Calculated properties

Calculations on interphase-boundary diffusion of P along coincidence-matched Ru(0001)/Ti-terminated TiN(111) (matched at 16:13 surface cells, rotated by 13.9°, TiN strained by 0.3% and 0.3%) with RPBE (remark: the same calculation in r2SCAN missed its lab check; an idealized interface) yield a migration barrier of the pair of substitutional P and a vacancy on Ru sites (along [2-1-10]) of 2.08 eV, a migration barrier of the pair of substitutional P and a vacancy on Ru sites (along [01-10]) of 2.08 eV, a migration barrier of the P interstitial or interstitialcy (along [2-1-10]) of 1.38 eV and a migration barrier of the P interstitial or interstitialcy (along [01-10]) of 1.38 eV.